We ran transition-state theory with Eckart tunneling on CCSD(T)//ωB97X-D3(BJ) on the gas-phase ligand exchange Al(CH3)2Cl + Si2H6 → AlH(CH3)2 + SiH3SiH2Cl (remark: not checked against measurements) and found that its log₁₀[k$_∞$(100 °C)/(cm³ molec⁻¹ s⁻¹)] is -26.8, its log₁₀[k$_∞$(200 °C)/(cm³ molec⁻¹ s⁻¹)] is -24.2, its log₁₀[k$_∞$(300 °C)/(cm³ molec⁻¹ s⁻¹)] is -22.5 and its log₁₀[k$_∞$(400 °C)/(cm³ molec⁻¹ s⁻¹)] is -21.3.
We ran transition-state theory with Eckart tunneling on r²SCAN-D4//ωB97X-D3(BJ) on the gas-phase reaction Al(CH3)3 + Si(NH2)4 → Al(CH3)2(NH2) + Si(CH3)(NH2)3 (second reactant: a molecular model of an amino group; surface modeled: silicon nitride) (remark: not checked against measurements) and found that its log₁₀[k$_∞$(100 °C)/(cm³ molec⁻¹ s⁻¹)] is -19.6, its log₁₀[k$_∞$(200 °C)/(cm³ molec⁻¹ s⁻¹)] is -18.7, its log₁₀[k$_∞$(300 °C)/(cm³ molec⁻¹ s⁻¹)] is -18.2 and its log₁₀[k$_∞$(400 °C)/(cm³ molec⁻¹ s⁻¹)] is -17.7.
When the gas-phase oxidative addition Rh(C2H4)(acac) + NH3 → RhH(C2H4)(acac)(NH2) (acac: acetylacetonate) is calculated with transition-state theory with Eckart tunneling on PBE0-D3(BJ)//ωB97X-D3(BJ) (remark: the same calculation in ωB97M-V missed its lab check on rates; may be far slower at low pressure; the pair may be trapped as a complex), the log₁₀[k$_∞$(100 °C)/(cm³ molec⁻¹ s⁻¹)] is -14.4, the log₁₀[k$_∞$(200 °C)/(cm³ molec⁻¹ s⁻¹)] is -14.2, the log₁₀[k$_∞$(300 °C)/(cm³ molec⁻¹ s⁻¹)] is -14.1 and the log₁₀[k$_∞$(400 °C)/(cm³ molec⁻¹ s⁻¹)] is -13.9.
We ran transition-state theory with Eckart tunneling on r²SCAN-D4//ωB97X-D3(BJ) on the gas-phase abstraction Ru(EtCp)(dmpd) + H → Ru(CH3C(CH2)CHC(CH2)CH2)(EtCp) + H2 (dmpd: 2,4-dimethylpentadienyl) (remark: not checked against measurements) and found that its log₁₀[k$_∞$(100 °C)/(cm³ molec⁻¹ s⁻¹)] is -10.5, its log₁₀[k$_∞$(200 °C)/(cm³ molec⁻¹ s⁻¹)] is -10.5, its log₁₀[k$_∞$(300 °C)/(cm³ molec⁻¹ s⁻¹)] is -10.5 and its log₁₀[k$_∞$(400 °C)/(cm³ molec⁻¹ s⁻¹)] is -10.5.